r²SCAN predicts that near-interfacial oxygen vacancy in the Al2O3/Al0.25Ga0.75N(0001) system (a-Al2O3/Al0.25Ga0.75N(0001) Ga-face, interface 1, 0.8 Å into the a-Al2O3) (remark: one site in one model; a metastable level in HSE06; a nearby site is lower; a lower state of another sort isn't counted; a lower structure may be missing; the same calculation in HSE06 missed its lab check) has a transition level above valence band of Al0.25Ga0.75N (+2/+1) of 1.76 eV.